DFT results

Al<sub>2</sub>Co<sub>3</sub>Cu<sub>3</sub> (space group Amm2, orthorhombic)
functional: DFT (PBEsol)
E<sub>f</sub>: -0.18 eV per atom